Calculated properties

Task: estimate the HISS result for Cu2ZrF8 (space group I422).
Answer: largest spin moment on one atom 0.859 μB

Task: estimate the r²SCAN result for the (100) facet of Ba2CrO3F (space group P4/nmm) (7.9 Å thick film).
Answer: surface energy 0.90 J/m²

Task: estimate the HSE06 result for a neutral niobium-on-gallium antisite defect in NbZn2Ga (space group P4/mmm) (supercell size: 32 atoms).
Answer: density of states within about 0.4 eV of the Fermi level 0.225 states/eV per atom

Q: What does MS-PBEl give for nickel substituting for hafnium in rock-salt hafnium carbide (1-in-16 replacement)?
A: The density of states within about 0.4 eV of the Fermi level is 0.172 states/eV per atom.

Task: estimate the HSE06 result for the (11-20) facet of Na2Li2CaBi2 (space group R-3m) (9.9 Å thick film).
Answer: mean distance to the nearest neighbour 2.980 Å, distance between the film's outermost nuclei 7.876 Å and shortest distance between two atoms 2.797 Å

Task: estimate the r²SCAN+SOC result for a neutral zirconium-on-palladium antisite defect (site 4 of 4) in Zr2Pd9Ge (space group P4/mmm) (supercell size: 24 atoms).
Answer: density of states within about 0.4 eV of the Fermi level 0.345 states/eV per atom

Task: estimate the r²SCAN result for F substituting for B in AlB2-type HfB2 (space group P6/mmm) (1 in 16).
Answer: density of states within about 0.4 eV of the Fermi level 0.171 states/eV per atom

Task: estimate the HSE06 result for a neutral yttrium monovacancy in YRh4Ga2Al (space group R-3m) (32-atom supercell, referenced to the pure elements) (remark: doubtful: it includes the strain energy of another functional's geometry).
Answer: formation energy 3.35 eV

Task: estimate the HSE06 result for the (11-20) surface of SrCaNCl (space group R3m) (7.5 Å film).
Answer: mean distance to the nearest neighbour 2.440 Å, distance between the film's outermost nuclei 5.991 Å and shortest distance between two atoms 2.238 Å

Q: What does HSE06 give for the (110) surface of Li2O (space group Fm-3m) (8.1 Å film)?
A: The surface energy is 1.02 J/m².

Q: What does rVV10 give for a 2D sheet of Hf2ZrSnS8 (space group C2/m) (thickness of 3 layers)?
A: The electron affinity is 5.84 eV.

Task: estimate the PET-OMAD-S (machine-learned potential) result for a neutral niobium-on-zirconium antisite defect in Zr2TaNbTe8 (space group P-3m1) (36-atom supercell, referenced to the pure elements) (remark: doubtful: it includes the strain energy of another functional's geometry).
Answer: formation energy 1.52 eV

Task: estimate the HSE06 result for Fe substituting for Zn in ZnMoO4 (space group P2/c) (1 in 4).
Answer: calculated widest gap near the Fermi level 1.603 eV, calculated gap between filled and empty levels 1.603 eV, net spin moment of the cell 4 μB and largest spin moment on one atom 3.585 μB
Measurements on undoped ZnMoO4 (wolframite, P2/c) find a band gap of 3.22 eV.

Task: estimate the r²SCAN result for manganese substituting for niobium (6-fold site) in Nb2V2C3 (space group R3m) (1-in-8 replacement).
Answer: lattice constant a 3.034 Å, lattice constant c 28.88 Å, mean distance from the doped site to its 6 nearest neighbours 2.137 Å and change in volume per atom -1.750 %

Q: What does PBEsol give for AgCuF6 (space group R-3)?
A: The lowest optical phonon at the zone centre (negative if imaginary) is 86.34 cm⁻¹.

Task: estimate the PBEsol+DMFT result for chlorine substituting for bromine in K2RuBr6 (space group Fm-3m) (1-in-24 replacement).
Answer: largest lasting moment of a d shell in the paramagnet 1.775 μB and largest instantaneous moment of a d shell 2.161 μB

Task: estimate the PBEsol result for the (010) facet of Cs2AgNbS4 (space group Fddd) (10.6 Å thick film).
Answer: surface energy 0.22 J/m²

Q: What does HSE06 give for Ca3Ag2 (space group P4/mbm)?
A: The density of states within about 0.2 eV of the Fermi level is 0.660 states/eV per atom.

Task: estimate the PBEsol result for LaPt4Al3 (space group C2/m).
Answer: volume 17.4 Å³ per atom

Task: estimate the SCAN+rVV10 result for iodine substituting for tellurium (next to 3 K, 1 Sc and 2 Y) in K2YScTe4 (space group P2/m) (1-in-16 replacement).
Answer: calculated widest gap near the Fermi level 1.448 eV and calculated gap between filled and empty levels 0.000 eV

Q: What does r²SCAN give for manganese substituting for aluminum in CsCl-type cobalt aluminide (1-in-16 replacement)?
A: The substitution energy is 0.82 eV.

Q: What does PBEsol give for the (100) facet of W5Mo (space group C2/m) (14.2 Å thick film) (remark: doubtful: this method may have relaxed the cell to another structure than the given one)?
A: The work function is 4.25 eV.

Q: What does rVV10 give for tellurium substituting for selenium (site 1 of 3) in TaSn2S3Se3 (space group P3m1) (1-in-12 replacement)?
A: The substitution energy is 0.73 eV.

Task: estimate the WC result for CdIn15P8As6Sb2 (space group P1).
Answer: calculated gap between filled and empty levels 0.000 eV

Task: estimate the HSE06 result for the (100) facet of Hf2CoSn (space group P21/m) (16.3 Å thick film) (remark: doubtful: it includes the strain energy of another functional's geometry).
Answer: surface energy 1.40 J/m²

Task: estimate the HSE06 result for the (110) facet of Ca3PbH2 (space group Cmcm) (13.9 Å thick film).
Answer: calculated band gap 0.35 eV

Q: What does r²SCAN give for Zr8PdPt7Sn2Ge2Si4 (space group Cm)?
A: The formation energy is -1.09 eV per atom.

Task: estimate the HISS result for the (001) surface of ZrPdSb (space group Pnma) (4.0 Å film) (remark: doubtful: it includes the strain energy of another functional's geometry).
Answer: surface energy 1.66 J/m²

Task: estimate the PBEsol result for the (10-11) surface of ZrFe6Ge6 (space group P6/mmm) (7.6 Å film) (remark: not the ground state).
Answer: net magnetic moment 0.79 μB per atom

Q: What does HSE06 give for a neutral strontium monovacancy (site 2 of 2) in Sr4TiCoO8 (space group Cmmm) (supercell size: 28 atoms)?
A: The calculated gap between filled and empty levels is 1.614 eV, the net spin moment of the cell is 4 μB and the largest spin moment on one atom is 1.686 μB.

Task: estimate the r²SCAN result for the (10-11) facet of BaSi2 (barium disilicide) (space group P6/mmm) (14.5 Å thick film).
Answer: mean distance to the nearest neighbour 2.705 Å, distance between the film's outermost nuclei 12.59 Å and shortest distance between two atoms 2.365 Å

Task: estimate the PBEsol result for a neutral nickel monovacancy (site 1 of 2) in D022 WNi3 (W-rich environment, 36 atoms per supercell).
Answer: formation energy 1.77 eV